DFT results

When N2O3Y4 (C2/m, monoclinic) is calculated with DFT (r2SCAN), the mean radius of the first coordination shell around the yttrium site is 2.309 angstrom.